Computed values

Within GGA-PBEsol, Rh2ZnGe (space group P4/mmm) is found to have a density of states within about 0.4 eV of the Fermi level of 0.409 states/eV per atom.

Se substituting for O (5-fold site) in MgV2O6 (space group C2/m) (1 in 36) was studied in r²SCAN, where its calculated widest gap near the Fermi level equals 1.784 eV and its calculated gap between filled and empty levels equals 1.784 eV.

Within HSE06, MgTeO$_4$ (space group F$\bar{4}$3m) is found to have a median energy of the optical transitions of 10.92 eV.

RbI$_3$ (rubidium iodide) (space group Pnma) was studied in DD-r2SCANH, where its calculated widest gap near the Fermi level equals 3.442 eV and its calculated gap between filled and empty levels equals 3.442 eV.

a Sc$_3$SiN(100) slab (space group P4/mbm) (6.0 Å film) was studied in LDA, where its work function equals 2.58 eV.

A (110) film of VO2 (about 13 Å thick) was studied in GGA-PBEsol, where its density of states within about 0.2 eV of the Fermi level equals 0.371 states/eV per atom, its spin polarisation near the Fermi level equals 86.76 % and its largest spin moment on one atom equals 1.006 μB.

Within HSE06, AuAg$_3$Ca$_2$Ge$_2$S$_4$Se$_4$ (space group P2) is found to have an energy of formation of -0.74 eV per atom.

Within r2SCAN+D3(BJ), Nb2WMoSe8 (space group P-6m2) is found to have a density of states within about 0.4 eV of the Fermi level of 0.392 states/eV per atom.

Within GGA-PBEsol, a neutral gallium antisite on the nickel site ($\mathrm{Ga_{Ni}}$) in Sr-Mg-Ni-Ga compound SrMgNiGa (space group R3m) (32-atom cell) is found to have a density of states within about 0.4 eV of the Fermi level of 0.643 states/eV per atom.

Selenium at the magnesium position ($\mathrm{Se_{Mg}}$) in antifluorite Mg$_2$C (1 in 32) was studied in evGW@r2SCAN, where its calculated widest gap near the Fermi level equals 0.762 eV and its calculated gap between filled and empty levels equals 0.762 eV.

A neutral vacancy on the lutetium sublattice ($\mathrm{V_{Lu}}$) in ScLuB$_2$O$_6$ (space group R$\bar{3}$) (40-atom cell) was studied in r2SCAN0, where its calculated widest gap near the Fermi level equals 5.343 eV, its calculated gap between filled and empty levels equals 0.000 eV, its net spin moment of the cell equals 3 μB and its largest spin moment on one atom equals 0.375 μB.

Within HISS, the (10$\bar{1}$0) facet of Ni-In-Bi compound NiIn$_6$Bi$_2$ (space group P$\bar{6}$2m) (6.9 Å film) (remark: doubtful) is found to have a density of states within about 0.2 eV of the Fermi level of 0.346 states/eV per atom.